| compound | symmetry | functional | remark | result |
|---|---|---|---|---|
| Co7Pd | P-6m2 | r²SCAN | - | volume 11.3 A^3/atom |
| Lu3Pb7 | Cmmm | PET-OMat-S (machine-learned potential) | without LO-TO splitting | highest phonon wavenumber at q = 0 (without LO–TO splitting) 107 cm⁻¹ |